(001)-oriented BaTiO<sub>3</sub>/BaSnO<sub>3</sub> perovskite superlattice, alternating 3 and 1 cation planes, zero stress by DFT-LDA (remark: not checked against measurements) -> formation energy relative to 0.75 perovskite BaTiO<sub>3</sub> + 0.25 perovskite BaSnO<sub>3</sub> 14.8 meV per formula unit